Calculated properties

* amorphous ternary oxide containing indium and zinc in a mole ratio of 2 to 1, In atom (bonded to 6 O; 3.62 Å from the defect) at interstitial H (charge -1; as H on metal; nearest metals In at 1.8 Å, In at 2.0 Å, Zn at 2.9 Å, Zn at 3.1 Å and In at 3.4 Å): LAK on r2SCAN geometries (remark: such values missed their lab check, which had only other elements; a learned potential made the glass; usually not the lowest form at this charge) ¹¹⁵In NQCC (C_Q) -191 MHz
* amorphous In-Zn oxide (In:Zn = 1:1), In atom (bonded to 6 O; 2.66 Å from the defect) at interstitial H (charge +1; as a hydroxyl; nearest metals In at 2.6 Å, Zn at 2.6 Å, In at 2.6 Å, In at 2.7 Å and In at 3.2 Å): DFT (r2SCAN) (remark: such values missed their lab check, which had only other elements; a learned potential made the glass) ¹¹⁵In NQCC (C_Q) -157 MHz, asymmetry ηQ of the quadrupole coupling tensor 0.40
* amorphous ternary oxide containing indium and zinc in a mole ratio of 5 to 1, In atom (bonded to 6 O at 2.08 to 2.58 Å), defect-free, quenched sample 7: DFT (r2SCAN) (remark: such values missed their lab check, which had only other elements; a learned potential made the glass) ¹¹⁵In NQCC (C_Q) -252 MHz, asymmetry ηQ of the quadrupole coupling tensor 0.77
* amorphous ternary oxide containing indium and gallium in a mole ratio of 2 to 1, In atom (bonded to 5 O at 2.03 to 2.30 Å), defect-free, quenched sample 3: DFT (r2SCAN) (remark: such values missed their lab check, which had only other elements; a learned potential made the glass) ¹¹⁵In NQCC (C_Q) -356 MHz, asymmetry ηQ of the quadrupole coupling tensor 0.65
* amorphous In-Ga-Zn oxide (In:Ga:Zn = 2:1:3), In atom (bonded to 5 O and 1 H; to 6 O without the defect; 1.97 Å from the defect) at an O vacancy holding one H (charge -1; as H on metal; the missing O was bonded to 3 In and 1 Zn; nearest metals In at 2.0 Å, In at 2.1 Å, Zn at 2.4 Å, Zn at 3.2 Å and Zn at 3.2 Å): DFT (r2SCAN) (remark: such values missed their lab check, which had only other elements; a learned potential made the glass; it may ionize in a larger cell; metals trap two of the electrons, and in HSE06 such forms are almost never as stable as charge +1; includes a lasting rearrangement of the glass) ¹¹⁵In NQCC (C_Q) 113 MHz, asymmetry ηQ of the quadrupole coupling tensor 0.71
* amorphous In-Ga oxide (In:Ga = 1:2), In atom (bonded to 6 O; 2.84 Å from the defect) at an O vacancy (charge +2; the missing O was bonded to 1 In and 3 Ga; nearest metals Ga at 1.8 Å, Ga at 2.3 Å, In at 2.8 Å, Ga at 3.2 Å and Ga at 3.5 Å): LAK on r2SCAN geometries (remark: such values missed their lab check, which had only other elements; a learned potential made the glass) ¹¹⁵In NQCC (C_Q) 313 MHz
* amorphous In-Ga oxide (In:Ga = 3:1), In atom (bonded to 6 O; to 5 O without the defect; 3.39 Å from the defect) at an O vacancy holding two H (charge 0; as two H on metals; the missing O was bonded to 4 In; nearest metals In at 2.2 Å, In at 2.2 Å, In at 2.2 Å, In at 2.4 Å and In at 3.7 Å): HSE06 on r2SCAN geometries (remark: such values missed their lab check, which had only other elements; a learned potential made the glass) ¹¹⁵In NQCC (C_Q) 313 MHz
* non-crystalline In–Ga–Zn oxide with [In]:[Ga]:[Zn] = 3:2:1, In atom (bonded to 4 O; 3.92 Å from the defect) at an O vacancy (charge +2; the missing O was bonded to 1 In, 2 Ga and 1 Zn; nearest metals Zn at 2.4 Å, Ga at 2.5 Å, In at 2.8 Å, Ga at 2.9 Å and Ga at 3.5 Å): DFT (r2SCAN) (remark: such values missed their lab check, which had only other elements; a learned potential made the glass; the sign means little, as η is near 1) ¹¹⁵In NQCC (C_Q) 274 MHz, asymmetry ηQ of the quadrupole coupling tensor 0.96
* non-crystalline In–Ga–Zn oxide with [In]:[Ga]:[Zn] = 2:3:1, In atom (bonded to 5 O and 1 H; to 6 O without the defect; 2.31 Å from the defect) at an O vacancy holding one H (charge +1; as H on metal; the missing O was bonded to 2 In and 2 Ga; nearest metals Ga at 1.9 Å, Ga at 2.4 Å, In at 2.4 Å, In at 2.8 Å and In at 3.4 Å): LAK on r2SCAN geometries (remark: such values missed their lab check, which had only other elements; a learned potential made the glass) ¹¹⁵In NQCC (C_Q) 154 MHz
* amorphous In-Ga-Zn oxide (In:Ga:Zn = 4:1:1), In atom (bonded to 6 O; 3.61 Å from the defect) at interstitial H (charge -1; as H on metal; nearest metals Ga at 1.6 Å, In at 2.8 Å, In at 3.1 Å, In at 3.3 Å and Ga at 3.3 Å): HSE06 on r2SCAN geometries (remark: such values missed their lab check, which had only other elements; a learned potential made the glass; usually not the lowest form at this charge) ¹¹⁵In NQCC (C_Q) 152 MHz
* amorphous In-Ga-Zn oxide (In:Ga:Zn = 3:1:1), In atom (bonded to 5 O; 3.26 Å from the defect) at an O vacancy with one H 2.7 Å away (charge -1; as H on metal; the missing O was bonded to 2 In and 1 Ga; the metals nearest to the vacant site are In at 1.5 Å, Ga at 1.7 Å, In at 2.9 Å, Zn at 3.2 Å and In at 3.3 Å): DFT (r2SCAN) (remark: such values missed their lab check, which had only other elements; a learned potential made the glass; metals trap two of the electrons, and in HSE06 such forms are almost never as stable as charge +1; includes a lasting rearrangement of the glass) ¹¹⁵In NQCC (C_Q) -213 MHz, asymmetry ηQ of the quadrupole coupling tensor 0.77
* amorphous In-Ga-Zn oxide (In:Ga:Zn = 10:1:1), In atom (bonded to 5 O and 1 H; to 5 O without the defect; 2.31 Å from the defect) at an O vacancy holding two H (charge 0; as two H on metals; the missing O was bonded to 2 In and 1 Ga; nearest metals In at 1.8 Å, In at 2.1 Å, Ga at 2.9 Å, In at 3.2 Å and In at 3.5 Å): DFT (r2SCAN) (remark: such values missed their lab check, which had only other elements; a learned potential made the glass) ¹¹⁵In NQCC (C_Q) -188 MHz, asymmetry ηQ of the quadrupole coupling tensor 0.47
* amorphous ternary oxide containing indium and gallium in a mole ratio of 1 to 1, In atom (bonded to 5 O; 3.87 Å from the defect) at an O vacancy holding one H (charge -1; as H on metal; the missing O was bonded to 2 In and 1 Ga; nearest metals Ga at 1.5 Å, In at 1.8 Å, In at 2.3 Å, Ga at 3.0 Å and Ga at 3.3 Å): DFT (r2SCAN) (remark: such values missed their lab check, which had only other elements; a learned potential made the glass; it may ionize in a larger cell; metals trap two of the electrons, and in HSE06 such forms are almost never as stable as charge +1) ¹¹⁵In NQCC (C_Q) 296 MHz, asymmetry ηQ of the quadrupole coupling tensor 0.88
* amorphous ternary oxide containing indium and zinc in a mole ratio of 1 to 5, In atom (bonded to 5 O; 2.94 Å from the defect) at interstitial H (charge -1; as a hydroxyl; nearest metals Zn at 2.4 Å, Zn at 2.5 Å, Zn at 2.7 Å, Zn at 2.8 Å and Zn at 2.8 Å): HSE06 on r2SCAN geometries (remark: such values missed their lab check, which had only other elements; a learned potential made the glass; it may ionize in a larger cell; metals trap two of the electrons, and in HSE06 such forms are almost never as stable as charge +1; the sign means little, as η is near 1) ¹¹⁵In NQCC (C_Q) -250 MHz
* amorphous In-Zn oxide (In:Zn = 1:3), In atom (bonded to 4 O at 2.02 to 2.13 Å), defect-free, quenched sample 6: DFT (r2SCAN) (remark: such values missed their lab check, which had only other elements; a learned potential made the glass) ¹¹⁵In NQCC (C_Q) 290 MHz, asymmetry ηQ of the quadrupole coupling tensor 0.83
* non-crystalline In–Ga–Zn oxide with [In]:[Ga]:[Zn] = 1:1:4, In atom (bonded to 4 O; 2.75 Å from the defect) at interstitial H (charge +1; as a hydroxyl; nearest metals Zn at 2.4 Å, Ga at 2.4 Å, Zn at 2.6 Å, In at 2.7 Å and Ga at 3.3 Å): DFT (r2SCAN) (remark: such values missed their lab check, which had only other elements; a learned potential made the glass; includes a lasting rearrangement of the glass) ¹¹⁵In NQCC (C_Q) 212 MHz, asymmetry ηQ of the quadrupole coupling tensor 0.58
* non-crystalline In–Ga–Zn oxide with [In]:[Ga]:[Zn] = 1:2:1, In atom (bonded to 5 O; 3.81 Å from the defect) at interstitial H (charge -1; as a hydroxyl; nearest metals Ga at 2.3 Å, Ga at 2.3 Å, Zn at 2.8 Å, Zn at 3.0 Å and In at 3.0 Å): DFT (r2SCAN) (remark: such values missed their lab check, which had only other elements; a learned potential made the glass; metals trap two of the electrons, and in HSE06 such forms are almost never as stable as charge +1; includes a lasting rearrangement of the glass; the sign means little, as η is near 1) ¹¹⁵In NQCC (C_Q) -243 MHz, asymmetry ηQ of the quadrupole coupling tensor 0.94
* non-crystalline In–Ga–Zn oxide with [In]:[Ga]:[Zn] = 1:4:1, In atom (bonded to 5 O; 2.31 Å from the defect) at an O vacancy (charge +2; the missing O was bonded to 2 In and 1 Ga; nearest metals In at 2.3 Å, Ga at 2.7 Å, In at 2.8 Å, Ga at 3.1 Å and Ga at 3.3 Å): HSE06 on r2SCAN geometries (remark: such values missed their lab check, which had only other elements; a learned potential made the glass) ¹¹⁵In NQCC (C_Q) -259 MHz
* non-crystalline In–Ga–Zn oxide with [In]:[Ga]:[Zn] = 1:1:2, In atom (bonded to 6 O at 2.14 to 2.58 Å), defect-free, quenched sample 7: DFT (r2SCAN) (remark: such values missed their lab check, which had only other elements; a learned potential made the glass) ¹¹⁵In NQCC (C_Q) 234 MHz, asymmetry ηQ of the quadrupole coupling tensor 0.65
* non-crystalline In–Ga–Zn oxide with [In]:[Ga]:[Zn] = 5:1:6, In atom (bonded to 6 O; 3.72 Å from the defect) at an O vacancy (charge +2; the missing O was bonded to 1 In and 3 Zn; nearest metals Zn at 2.2 Å, In at 2.3 Å, Zn at 2.3 Å, Zn at 2.9 Å and Zn at 3.7 Å): DFT (r2SCAN) (remark: such values missed their lab check, which had only other elements; a learned potential made the glass; includes a lasting rearrangement of the glass) ¹¹⁵In NQCC (C_Q) 195 MHz, asymmetry ηQ of the quadrupole coupling tensor 0.68
* amorphous ternary oxide containing indium and zinc in a mole ratio of 1 to 2, In atom (bonded to 5 O; to 6 O without the defect; 2.28 Å from the defect) at an O vacancy holding one H (charge -1; as H on metal; the missing O was bonded to 1 In and 3 Zn; nearest metals Zn at 1.9 Å, Zn at 2.1 Å, In at 2.3 Å, Zn at 2.4 Å and Zn at 2.8 Å): HSE06 on r2SCAN geometries (remark: such values missed their lab check, which had only other elements; a learned potential made the glass; it may ionize in a larger cell; metals trap two of the electrons, and in HSE06 such forms are almost never as stable as charge +1) ¹¹⁵In NQCC (C_Q) 329 MHz
* glassy In₂O₃, In atom (bonded to 5 O at 2.04 to 2.19 Å), defect-free, quenched sample 7: HSE06 on r2SCAN geometries (remark: such values missed their lab check, which had only other elements; a learned potential made the glass) ¹¹⁵In NQCC (C_Q) 187 MHz
* non-crystalline In–Ga–Zn oxide with [In]:[Ga]:[Zn] = 3:1:2, In atom (bonded to 5 O; 2.69 Å from the defect) at an O vacancy holding one H (charge +1; as H on metal; the missing O was bonded to 3 In and 1 Ga; nearest metals Ga at 1.9 Å, In at 2.2 Å, In at 2.3 Å, In at 2.7 Å and Zn at 3.0 Å): HSE06 on r2SCAN geometries (remark: such values missed their lab check, which had only other elements; a learned potential made the glass) ¹¹⁵In NQCC (C_Q) 155 MHz
* a-InGaZnO₄ (cooling rate 3 K/ps), In atom (with a share of the trapped electrons; neighbours O at 2.26, 2.32, 2.33 and 2.51 Å; nearest metal Zn at 2.93 Å; 1.63 Å from the defect) at an O vacancy (charge 0; the missing O was bonded to 1 In, 1 Ga and 1 Zn; nearest metals Zn at 1.5 Å, In at 1.6 Å, Ga at 2.6 Å, Ga at 3.3 Å and In at 3.7 Å): HSE06 on r2SCAN geometries (remark: such values missed their lab check, which had only other elements; a learned potential made the glass) ¹¹⁵In NQCC (C_Q) -261 MHz, asymmetry ηQ of the quadrupole coupling tensor 0.32